Computed values

Crystal; Symmetry; Case; Method; Result
BaMgZnV2O8; Iba2; -; r²SCAN; "bulk-to-shear modulus ratio 1.97; longitudinal sound velocity v_L 5.87 km s⁻¹; shear-wave speed c_s 3.23 km s⁻¹; average speed of sound 3.60 km s⁻¹; θ_D 461 K; amorphous limit of the lattice thermal conductivity 1.3 W/(m K)"
Cs2VTe3; #63; -; r2SCAN+rVV10; "m*_DOS (electrons) 3.1 mₑ; CB effective density of states at 300 K 1.3e+20 cm^-3; energy difference from the first conduction band to the next with the same spin 0.12 eV; hole effective mass m_p* 0.83 mₑ; DOS effective mass m*_DOS (holes) 4.1 mₑ; VB effective density of states at 300 K 2.1e+20 cm^-3"
Sc3NiGe3; #12; -; r²SCAN; "first-neighbor distance r(Ni–Ge) 2.33 Å; minimum Ge–Ge interatomic distance 2.59 Å; first-neighbor distance r(Sc–Ge) 2.72 Å"
Ag5GaAl2; #71; -; r²SCAN; formation enthalpy 0.04 eV atom⁻¹
CsNa(ClO3)2; C2/c; -; r2SCAN shifted to the HSE06 gap; "photon energy hν at the 1 per micron onset of direct absorption 7.03 eV; computed offset of the absorption onset above the band gap 0.02 eV; photon energy hν at the 10 per micron onset of direct absorption 7.36 eV; optical absorption coefficient for vertical transitions at a wavelength of 589 nm 0.00 per μm; ideal solar cell efficiency η (thickness L = 0.5 μm, direct absorption) 0.0 %"
BiSbTe; #62; -; r2SCAN+rVV10; "partial DOS of Bi 6s states at E_F per eV and Bi atom 0.001; partial DOS of Bi 6p states at E_F per eV and Bi atom 0.014; partial DOS of Sb 5s states at E_F per eV and Sb atom 0.003; partial DOS of Sb 5p states at E_F per eV and Sb atom 0.023; partial DOS of Te 5s states at E_F per eV and Te atom 0.001; partial DOS of Te 5p states at E_F per eV and Te atom 0.014"
Sr2AgSi2; C2/m; -; r²SCAN; product of resistivity and electron mean free path along the least favourable axis 58.7 ×10⁻¹⁶ Ω m²
BaCoGa; #129; -; r2SCAN+rVV10; computed electronic band gap 0.00 eV
NbIr4Zn3; P4/mmm; -; r²SCAN; average interband contribution to Im(ε) in the 800–2500 nm range 18
Hf3AlCN; #164; -; r²SCAN; "mean Bader basin volume V_Bader of Hf 13.3 Å³; mean Bader basin volume V_Bader of Al 23.0 Å³; mean Bader basin volume V_Bader of C 13.4 Å³; mean Bader basin volume V_Bader of N 12.1 Å³"
YSbO3; #160; -; r²SCAN; "effective mass of electrons in the (001) plane 0.69 mₑ; electron effective mass along [001] 0.71 mₑ"
Co28Al; #217; -; r²SCAN; "mean Bader basin volume V_Bader of Co 11.1 Å³; mean Bader basin volume V_Bader of Al 6.2 Å³"
V2Mn3Si; #65; -; r²SCAN; "principal component of the electric field gradient at the vanadium site -0.91 ×10²¹ V/m²; V quadrupolar asymmetry parameter η_Q 0.62; absolute value of eQV_zz/h at the vanadium nucleus 1.14 MHz; highest ν_NQR(V) 0.234 MHz; principal component of the electric field gradient at the silicon site 2.34 ×10²¹ V/m²; Si quadrupolar asymmetry parameter η_Q 0.16"
Ca3CrN3; #63; -; r2SCAN shifted to the HSE06 gap; "refractive index along the a axis at 589 nm 2.62; RI at 589 nm (along b) 3.13; refractive index along the c axis at 589 nm 3.87"
CaPd2Sn2; C2/m; -; r²SCAN; "bare intraband plasma frequency ħω_p 4.84 eV; minimum unscreened plasma energy over polarizations 4.30 eV; ħω of the lowest plasmon 11.37 eV; LSPR quality factor −ε′/ε″ (λ = 633 nm) 0.38; total solar absorptance of an opaque surface 41 %; daylight transmission at 10 nm thickness 35 %"
Hf4C2SbS; P-6m2; -; r²SCAN; "ratio of absorption cross-section to particle volume for a small sphere suspended in water at wavelengths of 400 to 700 nm 19 μm²/μm³; ratio of absorption cross-section to particle volume for a small sphere suspended in water at wavelengths of 700 to 1350 nm 4.9 μm²/μm³"
K2AgPa2Se6; C2/c; -; r2SCAN+rVV10; formation enthalpy -1.39 eV atom⁻¹
Sc2VIr5B2; #127; -; r²SCAN; "Drude plasma frequency 2.39 eV; r.m.s. Fermi speed 3.62 ×10⁵ m/s; ρ_0λ product 34.9 ×10⁻¹⁶ Ω m²; plasma frequency along the direction where it is lowest 0.63 eV; max. plasma freq. 4.04 eV; product of resistivity and electron mean free path along the most favourable axis 12.5 ×10⁻¹⁶ Ω m²"
BaCu2(AsO4)2; P21/c; -; r²SCAN; "first-neighbor distance r(As–O) 1.69 Å; first-neighbor distance r(Cu–O) 1.94 Å; first-neighbor distance r(Ba–O) 2.75 Å"
Cr3SnS8; R-3m; 119Sn Mössbauer spectrum; r²SCAN; "Sn IS vs. CaSnO3 or SnO2 1.31 mm/s; quadrupole splitting (QS) at the Sn site 0.36 mm/s; principal component of the electric field gradient at the tin site -4.30 ×10²¹ V/m²; Sn quadrupolar asymmetry parameter η_Q 0.00"
Li14Mn2Se9; #147; -; r²SCAN; "E above hull 11 meV per atom; E_coh 3.39 eV atom⁻¹; density 3.10 g/cm³"
Pr3Tl; #221; -; r²SCAN; "interband part of Im ε(ω) at a photon energy of 0.5 eV 52; interband part of Im ε(ω) at a photon energy of 0.75 eV 40; interband part of Im ε(ω) at a photon energy of 1 eV 38; interband part of Im ε(ω) at a photon energy of 1.25 eV 35; interband part of Im ε(ω) at a photon energy of 1.5 eV 35; interband part of Im ε(ω) at a photon energy of 2 eV 23"
BaLaBS4; #11; -; r2SCAN shifted to the HSE06 gap; "n(0) 2.36; clamped-ion dielectric permittivity ε(∞) 5.55; 589 nm refractive index 2.47; long-wavelength birefringence 0.052; Δn at 589 nm 0.062; Abbe number V_d 16"
NiRhB; #12; -; r²SCAN; "interband part of Im ε(ω) at a photon energy of 3 eV 13; interband part of Im ε(ω) at a photon energy of 5 eV 8.0"
Cr2Pd9Pt; #123; -; r²SCAN; largest local spin moment inside an integration sphere 3.31 μ_B
LiBaNdS3; #62; -; r2SCAN+rVV10 shifted to the HSE06 gap; "n(0) 2.27; clamped-ion dielectric permittivity ε(∞) 5.15; 589 nm refractive index 2.39; long-wavelength birefringence 0.073; Δn at 589 nm 0.093; photon energy hν at the 1 per micron onset of direct absorption 3.15 eV"
PdPtZn; #63; -; r²SCAN; "L* 81; a* (CIELAB colour) 0.00; b* value 4; chroma C* 4"
RbCeSn2Cl8; #12; -; r2SCAN+U shifted to the HSE06 gap; "refractive index along the a axis at 589 nm 1.69; refractive index at 589 nm normal to the ab plane 1.73; RI at 589 nm (along b) 1.75"
AgCuCdSiSe4; #82; -; r²SCAN; r2SCAN gap without SOC 0.66 eV
CaMnRhGe2; #119; -; r²SCAN; "partial DOS of Ca 3d states at E_F per eV and Ca atom 0.27; partial DOS of Mn 3d states at E_F per eV and Mn atom 0.56; partial DOS of Rh 4d states at E_F per eV and Rh atom 0.56; partial DOS of Ge 4s states at E_F per eV and Ge atom 0.026; partial DOS of Ge 4p states at E_F per eV and Ge atom 0.33"
CaLa2YS4; P2/m; -; r²SCAN; "interband part of Im ε(ω) at a photon energy of 0.5 eV 53; interband part of Im ε(ω) at a photon energy of 0.75 eV 13; interband part of Im ε(ω) at a photon energy of 1 eV 4.2; interband part of Im ε(ω) at a photon energy of 1.25 eV 2.1; interband part of Im ε(ω) at a photon energy of 1.5 eV 1.5; interband part of Im ε(ω) at a photon energy of 2 eV 1.8"
Sc6Pd5; #65; -; r²SCAN; "occupation n_3d per Sc atom 1.8; band center ε_3d − E_F of occupied Sc states -2.13 eV; occupation n_4d per Pd atom 9.3; band center ε_4d − E_F of occupied Pd states -3.78 eV"